Computed values

Within HSE, magnesium at the aluminum position complexed with calcium at the aluminum position (MgAl–CaAl) in AlN (charge +1, spin 3/2, about Cs symmetry, nucleus: Al with 4 N at 1.85 to 1.95 Å, 4.08 Å from the atom with the most spin, mean of 2 alike) (remark: a state with opposed spins is lower; the ground state is unsure) is found to have an e²qQ/h of ²⁷Al of 11.1 MHz, an EFG asymmetry parameter η of 0.22, a ∫(ρ↑ − ρ↓) dV over the atom's Voronoi cell of -0.002 electrons, a spin-up minus spin-down s occupation in the atom's PAW sphere of -0.002 electrons, an atomic p spin population ρ_p (PAW sphere) of -0.005 electrons and a d contribution to the site's PAW-sphere spin magnetisation of 0.003 electrons.
Palladium at the aluminum position (PdAl) in α-Al₂O₃ (charge -2, spin 1/2, about C1 symmetry, nucleus: Al with 6 O at 1.82 to 2.07 Å, 2.8 Å from the atom with the most spin) was studied in DD-PBE0 on HSE06 geometries, where its e²qQ/h of ²⁷Al equals -3.37 MHz and its ∫(ρ↑ − ρ↓) dV over the atom's Voronoi cell equals -0.001 electrons.